Crystal & Case & Method & Remark & Transition-state energy referenced to the reactants at infinite separation [eV] & Barrier height measured from the adsorbed state [eV] & Reaction energy before product desorption, relative to the separated reactants [eV] & ΔE$_{rxn}$ (separated reactants → separated products) [eV] \\
\hline
amorphous SiO$_{2}$ film surface with an areal OH density of 4.1/nm² & reaction O-H* + Ru(EtCp)2 → O-Ru(EtCp)* + EtCpH (Ru(EtCp)2 = bis(ethylcyclopentadienyl)ruthenium) at a full inhibitor layer of trimethoxy(propyl)silane (bound by Si(nPr)(OMe)3 + H* → SiC5H13O2* + CH4O; 2.8 per nm²), less one molecule per cell,, 1.45 nm² cell & rev-vdW-DF2//r2SCAN+rVV10 & not checked against measurements; one patch of a glass that a learned potential made; the slab has a lower form & 1.62 & 2.37 & 0.82 & 2.16 \\